First-principles data

We ran HSE06 on the complex formed by a hydrogen interstitial defect and carbon substituting for oxygen (H_i–C_O) in polar orthorhombic hafnium oxide [Pca21] (charge 0, spin 1/2, on the O site with 3 Hf at a mean 2.10 Å, about C1 symmetry, nucleus: Hf with 6 O at 2.05 to 2.27 Å and 1 C at 2.27 Å, 2.27 Å from the atom with the most spin) (remark: this charge is never the stable one; the electron may be partly the host's own) and found that its integrated spin magnetization in the atom's Voronoi volume is 0.037 electrons, its spin-up minus spin-down s occupation in the atom's PAW sphere is 0.002 electrons, its p-orbital spin population in the atom's PAW sphere is 0.004 electrons and its integrated d spin density inside the atomic PAW sphere is 0.026 electrons.
We ran r2SCAN on HSE06 geometries on the complex formed by vanadium substituting for silicon and chlorine substituting for carbon in 4H-silicon carbide (4H polytype, charge +1, spin 3/2, on the quasi-cubic site of C and the quasi-cubic site of Si, about Cs symmetry, nucleus: C with 4 Si at 1.86 to 1.89 Å, 6.65 Å from the atom with the most spin, mean of 2 alike) and found that its integrated spin magnetization in the atom's Voronoi volume is 0.016 electrons.
When Bi on Si's site next to a vacancy of Si in diamond cubic Si [Fd-3m] (charge 0, spin 1/2, about Cs symmetry, nucleus: Si with 3 Si at 2.34 to 2.35 Å and 1 Bi at 2.71 Å, 4.57 Å from the atom with the most spin) is calculated with HSE06 (remark: the ground state is unsure; may be spin-contaminated), the integrated spin magnetization in the atom's Voronoi volume is -0.076 electrons, the spin-up minus spin-down s occupation in the atom's PAW sphere is -0.005 electrons and the p-orbital spin population in the atom's PAW sphere is -0.030 electrons.